We ran HISS on the Ta5Mo (010) surface (Cmmm, #65) (13.8 Å film) and found that its theoretical energy band gap is 0.0 eV.
We ran DFT-HSE06 on TiNiSi2 (P4/nmm, #129) (remark: doubtful: it includes the strain energy of another functional's geometry) and found that its ΔE_f is -0.6 eV atom⁻¹.
We ran DFT-PBEsol on zinc titanium nitride (Pna2_1, #33) and found that its ΔE_f is -0.9 eV atom⁻¹.
We ran DFT-HSE06 on ordered CuIn0.25Ga0.25Al0.5S2 (Amm2, #38) and found that its photon energy at which the absorption coefficient reaches 10 μm⁻¹ is 3.675 eV, its reflectance at 589 nm is 19.05 %, its refractive index at 589 nm is 2.548, its imaginary refractive index (589 nm) is 0.028, its refractive index at 193 nm is 2.695 and its imaginary refractive index (193 nm) is 1.653.
When ordered Ta0.5Nb0.5MoSe4 (Cm, #8) is calculated with r²SCAN+D3(BJ), the average bond length from Ta to its 6 closest atoms is 2.572 Å and the average bond length from Nb to its 6 closest atoms is 2.577 Å.
We ran DFT-PBEsol on the ordered Sn0.4Ge0.6Se0.4Te0.6 (11-20) surface (R3m, #160) (8.3 Å film) and found that its theoretical energy band gap is 0.5 eV.
When SrZn (Pnma, #62) is calculated with PET-MAD-S 1.6 (machine-learned potential), the ΔE_f is -0.2 eV atom⁻¹.
We ran DFT-r2SCAN on Hf2Ta3Nb2C7 (R-3m) and found that its D(E) averaged from about 0.4 eV below to about 0.4 eV above E_F is 0.277 states/eV per atom.
When the TiNbMo (11-20) surface (P3m1, #156) (6.7 Å film) is calculated with r²SCAN+D3(BJ)-ATM+SOC, the work function Φ is 4.6 eV.
When K2SiAsP (Ima2, #46) is calculated with DFT-PBEsol, the ΔE_f is -0.5 eV atom⁻¹.
We ran optB86b-vdW on substitutional Ag on the Mg site (site 2 of 2) in magnesium selenide (Pmmn, #59) (1 in 24) and found that its total spin moment m_s of the cell is 1.001 μB and its max. atomic spin moment m_s is 0.182 μB.
When a neutral Al vacancy in CaScPt2Al (I-4m2) (45-atom cell) is calculated with DFT-PBEsol, the D(E) averaged from about 0.4 eV below to about 0.4 eV above E_F is 0.560 states/eV per atom.